La2IrRhB2N2 (space group P-4m2) was studied in DFT (PBEsol), where its mean atomic volume equals 13.8 Å3/atom.
Within SevenNet-0 (machine-learned potential), IrRhNi2 (space group No. 119) is found to have a mean atomic volume of 12.7 Å3/atom.
Within DFT (r2SCAN), PtAu8 (space group I4/mmm) is found to have a mean atomic volume of 17.3 Å3/atom.
Mg3CTe (space group No. 221) was studied in revTPSS, where its mean atomic volume equals 18.0 Å3/atom.
MgRuIn2 (space group No. 63) was studied in SevenNet-0 (machine-learned potential), where its mean atomic volume equals 20.1 Å3/atom.
NbAg (space group Pm-3m) was studied in DFT (r2SCAN), where its mean atomic volume equals 17.8 Å3/atom.
Within MEAM (force field), Co2Pt (space group No. 62) is found to have a mean atomic volume of 12.9 Å3/atom.
Within PET-OMat-S (machine-learned potential), Ca3Pd4Bi2 (space group No. 12) is found to have a mean atomic volume of 24.3 Å3/atom.
Within DFT (PBEsol), Pd2Au8InSn (space group No. 2) is found to have a mean atomic volume of 17.2 Å3/atom.
Within DFT (PBEsol), V4GaGeC2 (space group P-6m2) is found to have a mean atomic volume of 11.5 Å3/atom.
Within DFT (r2SCAN), TiMo2Al (space group No. 216) is found to have a mean atomic volume of 15.5 Å3/atom.
Zr2Co2Al (space group No. 12) was studied in DFT (PBEsol) (remark: doubtful: it relaxed to a cell whose proportions differ from the given one's by over 8%), where its mean atomic volume equals 15.5 Å3/atom.
Within DFT (PBEsol), InSb2Se (space group P-1) is found to have a mean atomic volume of 30.7 Å3/atom.
Y3Pd2 (space group No. 127) was studied in SevenNet-l3i5 (machine-learned potential), where its mean atomic volume equals 24.4 Å3/atom.
Within SevenNet-l3i5 (machine-learned potential), La4Ti2N4TeS3 (space group No. 38) is found to have a mean atomic volume of 19.3 Å3/atom.
InGa2P2As (space group No. 44) was studied in r2SCAN+SOC, where its mean atomic volume equals 22.8 Å3/atom.
ScSnTe (space group No. 129) was studied in DFT (r2SCAN), where its mean atomic volume equals 25.3 Å3/atom.
MgCd2SSe2 (space group No. 44) was studied in DFT (r2SCAN), where its mean atomic volume equals 26.7 Å3/atom.
CaAlSi (space group No. 109) was studied in DFT (r2SCAN), where its mean atomic volume equals 22.0 Å3/atom.
HfNb2WN4 (space group No. 187) was studied in DFT (r2SCAN), where its mean atomic volume equals 10.7 Å3/atom.
Within DFT (r2SCAN), V3Cu2 (space group No. 69) is found to have a mean atomic volume of 12.6 Å3/atom.
CsTl2NbTe4 (space group No. 121) was studied in PET-OMat-S (machine-learned potential), where its mean atomic volume equals 42.0 Å3/atom.
Ti4Ir3 (space group R-3) was studied in DFT (PBEsol), where its mean atomic volume equals 14.6 Å3/atom.
CsNaPH (space group No. 156) was studied in PET-MAD-S 1.6+D3(BJ) (machine-learned potential), where its mean atomic volume equals 26.2 Å3/atom.
Within MACE-MPA-0 (machine-learned potential), MoPd5Cu2 (space group No. 69) is found to have a mean atomic volume of 14.5 Å3/atom.
YLuS3 (space group Cmcm) was studied in DFT (PBEsol), where its mean atomic volume equals 21.2 Å3/atom.
Within r2SCAN+rVV10, La2FeGaC (space group No. 123) is found to have a mean atomic volume of 21.5 Å3/atom.
Cu4NiAgAl6 (space group No. 139) was studied in EAM (force field) (remark: doubtful: it relaxed to a cell whose proportions differ from the given one's by over 8%), where its mean atomic volume equals 15.2 Å3/atom.
Within DFT (r2SCAN), BaPdZn2 (space group No. 160) is found to have a mean atomic volume of 24.3 Å3/atom.
TiWNi2Si2 (space group No. 11) was studied in DFT (PBEsol), where its mean atomic volume equals 12.6 Å3/atom.
Within hybrid DFT (HSE06), TiNb2Ge6 (space group No. 21) is found to have a mean atomic volume of 15.8 Å3/atom.
Ag4Hg2Sn2Se7S (space group No. 6) was studied in SevenNet-0 (machine-learned potential), where its mean atomic volume equals 28.7 Å3/atom.